La3Rh4Zn7 (C2/m) was studied in r2SCAN, where its mean La Bader volume equals 21.2 Å^3, its mean Rh Bader volume equals 21.8 Å^3 and its mean Zn Bader volume equals 15.6 Å^3.

Within r2SCAN, rhombohedral BiMg2ZrO6 (R3) is found to have a mean Bi Bader volume of 15.6 Å^3, a mean Mg Bader volume of 4.7 Å^3, a mean Zr Bader volume of 10.5 Å^3 and a mean O Bader volume of 14.1 Å^3.

Within r²SCAN+rVV10, Ca2Bi10O17 (Cm) is found to have a mean Ca Bader volume of 12.3 Å^3, a mean Bi Bader volume of 21.6 Å^3 and a mean O Bader volume of 15.2 Å^3.

Mn2Ni3As (R-3m) was studied in r2SCAN, where its mean Mn Bader volume equals 11.8 Å^3, its mean Ni Bader volume equals 12.3 Å^3 and its mean As Bader volume equals 15.5 Å^3.

Within r2SCAN, orthorhombic Co3Ta2S8 (Pbam) is found to have a mean Co Bader volume of 10.9 Å^3, a mean Ta Bader volume of 11.9 Å^3 and a mean S Bader volume of 23.3 Å^3.

tetragonal Ta3Rh (P4/mmm) was studied in r2SCAN, where its mean Ta Bader volume equals 16.2 Å^3 and its mean Rh Bader volume equals 19.1 Å^3.

tetragonal Sc2MgAg2 (P4/mbm) was studied in r2SCAN, where its mean Sc Bader volume equals 12.8 Å^3, its mean Mg Bader volume equals 11.0 Å^3 and its mean Ag Bader volume equals 33.9 Å^3.

Within r2SCAN, ScNiRuSn (F-43m) is found to have a mean Sc Bader volume of 10.0 Å^3, a mean Ni Bader volume of 14.8 Å^3, a mean Ru Bader volume of 20.2 Å^3 and a mean Sn Bader volume of 18.2 Å^3.

Within r²SCAN+rVV10, monoclinic As4O5Cl2 (P21/c) is found to have a mean As Bader volume of 16.9 Å^3, a mean O Bader volume of 14.5 Å^3 and a mean Cl Bader volume of 30.2 Å^3.

Within r2SCAN, orthorhombic Sr2Rh5Sn4 (Fmmm) is found to have a mean Sr Bader volume of 19.8 Å^3, a mean Rh Bader volume of 23.2 Å^3 and a mean Sn Bader volume of 21.7 Å^3.

monoclinic PdF4 (P2/c) was studied in r²SCAN+rVV10, where its mean Pd Bader volume equals 10.7 Å^3 and its mean F Bader volume equals 13.6 Å^3.

CuAs2Cl (R3m) was studied in r²SCAN+rVV10, where its mean Cu Bader volume equals 12.2 Å^3, its mean As Bader volume equals 22.6 Å^3 and its mean Cl Bader volume equals 24.4 Å^3.

tetragonal Tl2AgCu2F7 (I4/mmm) was studied in r²SCAN+U, where its mean Tl Bader volume equals 28.1 Å^3, its mean Ag Bader volume equals 18.8 Å^3, its mean Cu Bader volume equals 8.3 Å^3 and its mean F Bader volume equals 12.6 Å^3.

Within r2SCAN, monoclinic RaZr2F10 (C2/c) is found to have a mean Ra Bader volume of 28.2 Å^3, a mean Zr Bader volume of 9.7 Å^3 and a mean F Bader volume of 15.3 Å^3.

Within r²SCAN+U, RbMnCl3 (Pm-3m) is found to have a mean Rb Bader volume of 28.1 Å^3, a mean Mn Bader volume of 11.2 Å^3 and a mean Cl Bader volume of 30.4 Å^3.

rhombohedral Sr2Mg16In (R3m) was studied in r2SCAN, where its mean Sr Bader volume equals 23.6 Å^3, its mean Mg Bader volume equals 17.9 Å^3 and its mean In Bader volume equals 47.4 Å^3.